Calculated properties

## CaMg2As2 (#164)
GGA-PBEsol results
wavenumber of the lowest-lying optical phonon at the Brillouin zone centre (negative if imaginary): 110.6 cm^-1
mean κ_lat (T = 300 K): 5.951 W m⁻¹ K⁻¹
κ_L perpendicular to c at room temperature: 6.228 W m⁻¹ K⁻¹
lattice contribution to the c-axis thermal conductivity at room temperature: 5.397 W m⁻¹ K⁻¹
isotropic average of the lattice thermal conductivity tensor at room temperature in the absence of isotopic disorder: 6.019 W m⁻¹ K⁻¹